Task: estimate the r²SCAN+rVV10 result for a single Rh atom on free-standing graphene with an O-doped divacancy (4 rim C atoms replaced by O) (in the ground-state configuration) (remark: the spin state depends on the k-mesh).
Answer: Rh magnetic moment (Hirshfeld) 0.00 μB and total spin moment M_tot 0 μB